DFT results

When HfVW2O10 (space group Cm) is calculated with PET-OMat-S (machine-learned potential) (remark: doubtful: the cell and its end members may not have kept one structure), the formation energy referenced to the Cm phases of VWO5 and HfWO5 is -5.760 meV per atom.